Calculated properties

crystal, space group, theory, result, experiment
AgLuSe₂, "R3m, No. 160", DFT-r2SCAN, density 6.93 g/cm³; energy above competing phases 32 meV/atom; cohesive energy 4.38 eV/atom, "AgLuSe2 (orthorhombic, AgErSe2 type, P212121): density 7.64 g/cm³ (X-ray density)"
PmMg14SnBi9, P-1, DFT-r2SCAN, density 5.34 g/cm³; energy above competing phases 46 meV/atom, -
In₂Mg₂Se₅, "P1, No. 1", r2SCAN+rVV10, density 4.47 g/cm³; cohesive energy 3.50 eV/atom, -
FeK₂O₃, "Pbcn, No. 60", r2SCAN+U, density 3.28 g/cm³; energy above competing phases 13 meV/atom, -